DFT results

formula; system; theory; remark; O 1s binding energy shift in the initial-state approximation, relative to the O mean in the pristine film [eV]
amorphous InGaZnO4 cooled from the melt at 3 K/ps; O atom (neighbours Ga at 1.90 Å (which has 4 O), Ga at 1.92 Å (4 O), Zn at 1.98 Å (4 O), In at 2.39 Å (6 O)), defect-free, quenched sample 8; r2SCAN; "not checked against measurements; a learned potential made the glass"; 0.76